DFT (r2SCAN) run on (111) TaFeRu₂ surface [Fm-3m, cubic], outermost layer half a layer of Fe, subsurface Ru finished: surface energy = 3.12 J/m²
r²SCAN+rVV10 run on (010) NaGa(NH₂)₄ surface [P2₁/c, monoclinic], outermost layer 2 H (out of N₆H₄), subsurface N (out of NaGaNH₂), 2 H, H, NaGaH₂ (out of NaGaNH₂), H, N₆H₂ (out of N₆H₄), H and NaGaNH₂ finished: surface energy = 0.25 J/m²
r²SCAN+rVV10 run on AgHg2InS4 [I-42m], (101) surface, ending in half a plane of Ag over S finished: surface energy = 0.41 J/m²
DFT (r2SCAN) run on (110) Ca₂BiVO₆ surface [Cmc2₁, orthorhombic], outermost layer O, subsurface CaO finished: surface energy = 0.67 J/m²
DFT (r2SCAN) run on HfNb5C4 [C2/m], (100) surface, ending in Nb2C over HfNbC2 finished: surface energy = 2.26 J/m²
DFT (r2SCAN) run on (001) beta-TaON surface [P2₁/c, monoclinic], outermost layer N, subsurface O finished: surface energy = 1.88 J/m²
DFT (r2SCAN) run on (111) FeSi surface [Pm-3m, cubic], outermost layer half a layer of Fe, subsurface Si finished: surface energy = 2.46 J/m²
DFT (r2SCAN) run on (110) MnRhSb surface [F-43m, cubic], outermost layer MnRhSb, subsurface MnRhSb finished: surface energy = 1.22 J/m²
DFT (r2SCAN) run on Zr2FePdBi2 [I-42d], (101) surface, ending in half a plane of ZrBi over Pd finished: surface energy = 1.45 J/m²
r²SCAN+rVV10 run on Sn5Te6 [C2/m], (001) surface, ending in half a plane of Sn over 3 Te finished: surface energy = 0.34 J/m²
DFT (r2SCAN) run on (0001) hexagonal Sc₃In surface [P6₃/mmc, hexagonal], outermost layer Sc₃In, subsurface Sc₃In finished: surface energy = 1.19 J/m²
DFT (r2SCAN) run on (100) Au₂HfIn surface [Fm-3m, cubic], outermost layer half a layer of Au, subsurface HfIn finished: surface energy = 1.24 J/m²
DFT (r2SCAN) run on (100) Ru₂P surface [Pnma, orthorhombic], outermost layer half a layer of P, subsurface Ru finished: surface energy = 2.16 J/m²
DFT (r2SCAN) run on (120) ZnAlON surface [Pca2₁, orthorhombic], outermost layer Zn₀.₅O₀.₅ (out of ZnAlON), subsurface Zn₀.₅AlO₀.₅N (out of ZnAlON) and ZnAlON finished: surface energy = 1.85 J/m²
DFT (r2SCAN) run on (210) TmN surface [Fm-3m, cubic], outermost layer TmN, subsurface TmN finished: surface energy = 1.94 J/m²
r²SCAN+U run on FeB4O7 [P21/m], (100) surface, ending in BO over 3 O finished: surface energy = 0.45 J/m²
DFT (r2SCAN) run on (001) YCo₂Ge₂ surface [I4/mmm, tetragonal], outermost layer half a layer of Y, subsurface Ge finished: surface energy = 1.51 J/m²
DFT (r2SCAN) run on (110) MgAg₂In surface [Fm-3m, cubic], outermost layer MgAg₂In, subsurface MgAg₂In finished: surface energy = 0.77 J/m²
DFT (r2SCAN) run on (001) LaSn₂ surface [Cmmm, orthorhombic], outermost layer half a layer of La₂Sn, subsurface 3 Sn finished: surface energy = 1.00 J/m²
DFT (r2SCAN) run on (102) Pt₂ZnAl surface [P4/mmm, tetragonal], outermost layer Pt₂ZnAl, subsurface Pt₂ZnAl finished: surface energy = 1.28 J/m²
DFT (r2SCAN) run on YRuO4 [P21/c], (001) surface, ending in RuO over O finished: surface energy = 1.40 J/m²
DFT (r2SCAN) run on (201) Dy₂Au₂In surface [P4/mbm, tetragonal], outermost layer Au, subsurface Dy finished: surface energy = 1.06 J/m²
r²SCAN+rVV10 run on (100) Cs₄PbO₄ surface [P2₁/c, monoclinic], outermost layer Cs, subsurface Cs and O finished: surface energy = 0.27 J/m²
DFT (r2SCAN) run on (10-1) monoclinic SrNb₂O₆ surface, outermost layer O (out of Nb₂O), subsurface O, O, O, 2 Nb (out of Nb₂O) and O finished: surface energy = 1.04 J/m²
DFT (r2SCAN) run on (010) Sr₁₃Al₆Si₈O surface [C2/m, monoclinic], outermost layer Sr₁₃Al₆Si₈O, subsurface Sr₁₃Al₆Si₈O finished: surface energy = 0.90 J/m²
r²SCAN+rVV10 run on In3AsSe2S [Pmn21], (110) surface, ending in S over InSe finished: surface energy = 0.54 J/m²
DFT (r2SCAN) run on Bi2Ge2O7 [C2/m], (110) surface, ending in O over O and Bi finished: surface energy = 0.53 J/m²
DFT (r2SCAN) run on Y6P2TeSe3 [C2/m], (11-2) surface, ending in Y6P2TeSe3 over Y6P2TeSe3 finished: surface energy = 0.64 J/m²
DFT (r2SCAN) run on ZnPtF6 [R-3], (11-26) surface, ending in 2 F (out of 3 F) over F (out of 3 F) and ZnPt finished: surface energy = 0.65 J/m²
DFT (r2SCAN) run on BaIn [Cmcm], (001) surface, ending in BaIn over BaIn finished: surface energy = 0.52 J/m²
r²SCAN+rVV10 run on (11-20) Bi₃ScS₆ surface [R-3, rhombohedral], outermost layer Bi, subsurface S finished: surface energy = 0.42 J/m²
r²SCAN+rVV10 run on (011) SeO₂ surface [P2₁2₁2₁, orthorhombic], outermost layer O, subsurface Se, O and O finished: surface energy = 0.27 J/m²